Calculated properties

1. GaAlN2 in R-3m, (11-20) surface, 4.4 Å film: MACE-MPA-0 (machine-learned potential) surface formation energy 2.09 J m⁻²
2. rhombohedral Li2TaNbO6 in No. 146: PBEsol atomic volume 10.5 Å³/atom